Simulation summary

Within SevenNet-l3i5 (machine-learned potential), Ge₂LuMgSc (Cmmm) is found to have a bulk modulus of 76 GPa.

MoReSe4 (P-6m2) was studied in DFT-LDA (remark: doubtful: it includes the strain energy of another functional's geometry), where its formation energy equals -0.42 eV/atom.

TaMoS4 (P-6m2) (+1% biaxial strain in the (0001) plane) was studied in PBE+D3(BJ), where its strain normal to the (0001) plane equals -0.237 %.

Within AM05, TiHfCN (P4/mmm) (+2% biaxial strain in the (001) plane, other dimensions held) is found to have a density of states within about 0.2 eV of the Fermi level of 0.289 states/eV per atom and a mean Fermi velocity of 6.773 10⁵ m/s.

Within EAM (force field), CoCu (P6₃/mmc) is found to have a volume of 11.4 Å³/atom.

Within DFT (PBEsol), C₂Hf₃N₂V (P3m1) is found to have a density of 11.65 g/cm³, a mean distance to the nearest neighbour of 2.235 Å, a lattice constant a of 3.055 Å, a lattice constant c of 11.25 Å and a mean distance from the Hf site to its 6 nearest neighbours of 2.289 Å.

CGeSn₂ (P3m1) was studied in SevenNet-l3i5 (machine-learned potential), where its formation energy equals 0.60 eV/atom.

Within EAM (force field), Ni₅Pd₂Pt (Cmmm) is found to have a shear modulus (Hill average) of 56.42 GPa and a Young's modulus (Hill average) of 153.2 GPa.

Within DFT (PBEsol), high-temperature clinoenstatite (MgO₃Si) is found to have a hole mass (harmonic mean over directions) of 3.496 m_e.

ordered Sn₀.₅Si₀.₅O₂ (P4̄2₁m) was studied in r2SCAN+D3(BJ)-ATM, where its volume equals 9.8 Å³/atom.

Within DFT (PBEsol), Ba₂HgMnO₄ (P4/mmm) is found to have a density of states within about 0.2 eV of the Fermi level of 0.195 states/eV per atom, a spin polarisation near the Fermi level of 71.68 % and a largest spin moment on one atom of 2.587 μB.

β-Sn (I41/amd) was studied in DFT (PBE), where its density of states within about 0.2 eV of the Fermi level equals 0.495 states/eV per atom and its mean Fermi velocity equals 12.45 10⁵ m/s.